Formula; Symmetry; System; Theory; RPA-corrected copper vacancy formation energy [eV]
stannite CuZn2InS4; I-42m; neutral Cu vacancy; r2SCAN with the RPA's correction; 1.33